Simulation summary

HfN in Fm-3m, vacancy-mediated Bi diffusion, substitutional on the N site, paired with V_N by r2SCAN => Bader charge on Bi in the most stable configuration -1.32 e, μ(Bi) in the lowest-energy state 0 μ_B, relaxation volume in the lowest-energy state 25.4 Å^3, minimum Bi-Hf distance in the ground state 2.58 Å, minimum Bi-N distance in the ground state 3.15 Å